Simulation summary

Q: What does LAK on r2SCAN geometries give for an O atom (bonded to 2 In and 3 Zn; to 2 In and 2 Zn without the defect; 3.10 Å from the defect) at interstitial H (charge +1; as a hydroxyl; nearest metals In at 2.6 Å, In at 2.7 Å, In at 2.8 Å, Zn at 3.0 Å and In at 3.1 Å) in amorphous oxide of In and Zn in the atomic ratio 1:1 (remark: such values missed their lab check; a learned potential made the glass)?
A: The quadrupole coupling C_Q of ¹⁷O is 0.80 MHz.

Task: estimate the LAK on r2SCAN geometries result for an O atom (bonded to 3 Ga; 3.63 Å from the defect) (the higher in coupling of 2 such) at an O vacancy (charge +2; the missing O was bonded to 3 Ga; nearest metals Ga at 1.7 Å, Ga at 2.1 Å, Ga at 2.8 Å, Ga at 3.1 Å and Ga at 3.6 Å) in amorphous Ga$_{2}$O$_{3}$ (a-Ga$_{2}$O$_{3}$) (remark: such values missed their lab check; a learned potential made the glass; includes a lasting rearrangement of the glass).
Answer: quadrupole coupling C_Q of ¹⁷O 5.99 MHz